Calculated properties

tantalum pentoxide (Pbam) by MACE-MPA-0 (machine-learned potential) (remark: doubtful) => energy relative to the Pmm2 structure 33.45 meV/atom
PZT 50/50 (P4mm) by r2SCAN (remark: doubtful: it includes the strain energy of another functional's geometry) => energy relative to the Pmm2 structure -9.02 meV/atom